Y6Sc2Ag (space group P42/mnm) / r2SCAN meta-GGA / mean Bader charge (Y): 0.72 e / mean Bader charge (Sc): -1.04 e / mean Bader charge (Ag): -2.27 e